First-principles data

| Crystal | Symmetry | Case | Theory | Result |
|---|---|---|---|---|
| Ag3AsSe4 | Pmn21 | - | r²SCAN | crystal density 5.86 g/cc; E_hull (compound itself excluded from the hull) 24 meV per atom; E_coh 2.81 eV/atom |
| Ti3Ge | Cmcm | no spin | r²SCAN+rVV10 | average volume per atom 16.4 A^3/atom |